Computed values

- AlNbO₄ (#14), at 6 GPa: GGA-PBEsol harmonic mean of the directional hole effective masses 1.608 m₀
- ordered Hg₀.₅Zn₀.₅S (#186), at 1.5 GPa: PBE+U harmonic mean of the directional hole effective masses 0.246 m₀
- ordered Hf₀.₂₅Zr₀.₅Ti₀.₂₅S₂ (#111): GGA-PBE (remark: doubtful) harmonic mean of the directional hole effective masses 0.797 m₀
- AlN, -4.5% uniaxial strain along [11-20]: r²SCAN harmonic mean of the directional hole effective masses 0.814 m₀
- Sn3N4 (I-43d): LDA (remark: doubtful: the gap is so narrow that the bands may be inverted) harmonic mean of the directional hole effective masses 1.698 m₀
- Zn₂HfSnN₄ (#7): GGA-PBEsol (remark: doubtful) harmonic mean of the directional hole effective masses 0.480 m₀
- ordered Cd₀.₅Zn₀.₅S (#156), +1% biaxial strain in the (0001) plane: LDA harmonic mean of the directional hole effective masses 0.385 m₀, strain-induced change in total energy 1.437 meV atom⁻¹, average in-plane stress (σ_xx + σ_yy)/2 (tensile > 0) 1.220 GPa
- InGaO₃ (#155), -1.5% biaxial strain in the (0001) plane: PBE+D3(BJ) (remark: doubtful) harmonic mean of the directional hole effective masses 2.341 m₀
- ordered InSe₀.₅S₀.₅ (#187), +2% biaxial strain in the (0001) plane: r2SCAN+rVV10 harmonic mean of the directional hole effective masses 0.201 m₀, strain-induced change in total energy 6.171 meV atom⁻¹, average in-plane stress (σ_xx + σ_yy)/2 (tensile > 0) 1.740 GPa
- BaSrHfSnO₆ (#216): GGA-PBE (remark: doubtful) harmonic mean of the directional hole effective masses 1.214 m₀
- calcite-type GaBO₃ (#167), -1.2% biaxial strain in the (0001) plane: GGA-PBEsol (remark: doubtful) harmonic mean of the directional hole effective masses 1.336 m₀
- ordered Mg₀.₅Cd₀.₅Ga₂O₄ (#216), -1% uniaxial strain along [110]: GGA-PBEsol (remark: doubtful) harmonic mean of the directional hole effective masses 1.040 m₀
- ordered Sn₀.₅Si₀.₅O₂ (#4): GGA-PBE (remark: doubtful) harmonic mean of the directional hole effective masses 5.001 m₀
- ordered In₁.₅Al₀.₅O₃ (#146): GGA-PBE (remark: doubtful) harmonic mean of the directional hole effective masses 2.688 m₀
- ordered KTa₀.₅Nb₀.₅O₃ (#99): optB88-vdW harmonic mean of the directional hole effective masses 1.496 m₀
- Sc₃B₄N₇ (#8), at 2 GPa: vdW-DF-C09 harmonic mean of the directional hole effective masses 0.936 m₀
- CsRbPdIBr₅ (#44): r²SCAN (remark: doubtful) harmonic mean of the directional hole effective masses 0.975 m₀
- MgCd₂Te₃ (#156), +2.4% uniaxial strain along [11-20], other dimensions held: GGA-PBEsol harmonic mean of the directional hole effective masses 0.229 m₀, strain-induced change in total energy 3.335 meV atom⁻¹, σ (uniaxial, tension positive) 1.414 GPa
- ordered LiCl₀.₈Br₀.₂ (#139), at 16 GPa: r2SCAN+rVV10 harmonic mean of the directional hole effective masses 0.754 m₀
- CaZn₂CdO₄ (#6): GGA-PBE (remark: doubtful) harmonic mean of the directional hole effective masses 1.832 m₀
- ordered Ga₀.₄Al₀.₆As (#160), on the lattice of In2Al3As5: GGA-PBE (remark: doubtful: the gap is so narrow that the bands may be inverted) harmonic mean of the directional hole effective masses 0.053 m₀
- SrTiO₃ (#194), +2.4% biaxial strain in the (0001) plane: GGA-PBE harmonic mean of the directional hole effective masses 1.567 m₀, strain-induced change in total energy 12.26 meV atom⁻¹, average in-plane stress (σ_xx + σ_yy)/2 (tensile > 0) 6.526 GPa
- ordered HfS₁.₂Se₀.₈ (#8), -3% biaxial strain in the (001) plane, other dimensions held: rev-vdW-DF2 (remark: doubtful: the gap is so narrow that the bands may be inverted) harmonic mean of the directional hole effective masses 0.262 m₀
- ordered HfS₁.₈Se₀.₂ (#156): PBE+D3(BJ) harmonic mean of the directional hole effective masses 0.303 m₀